According to LAK on r2SCAN geometries, an In atom (with a share of the trapped electrons; neighbours O at 2.20, 2.22 and 2.22 Å; nearest metal In at 3.24 Å; 2.84 Å from the defect) at interstitial H (charge -1; as a hydroxyl; nearest metals Zn at 2.6 Å, In at 2.8 Å, In at 2.8 Å, Zn at 2.9 Å and Zn at 3.1 Å) in reduced-density amorphous InGaZnO₄ (ρ = 4.75 g cm⁻³) (remark: such values missed their lab check, which had only other elements; a learned potential made the glass; it may ionize in a larger cell; metals trap two of the electrons, and in HSE06 such forms are almost never as stable as charge +1) has an indium-115 quadrupolar coupling C_Q of 154 MHz and an electric field gradient asymmetry parameter of 0.71.